Compound & Symmetry & Method & Remark & Effective mass of electrons [mₑ] \\
\hline
AgTlGeCl6 & P312 & HSE06 & - & 1.12 \\
Br1 P1 Te1 & P3m1 & HLE17 & - & 0.30 \\
B1 In2 N2 P1 & Imm2 & r2SCAN & doubtful: the gap is so narrow that the bands may be inverted & 0.09 \\
Al1 Cu2 In1 O1 Se3 & P1 & HLE17 & - & 0.16 \\
Li2Al2Se3Te & C2 & rMGGAC & - & 0.40 \\
Hf3 O8 Zr1 & P-43m & mTASK & - & 1.15 \\
Ag1 Cu1 Hg1 I4 & I-4 & BEEF-vdW & - & 0.26 \\
Ba2ZrTiN4 & P4mm & LDA & - & 0.24 \\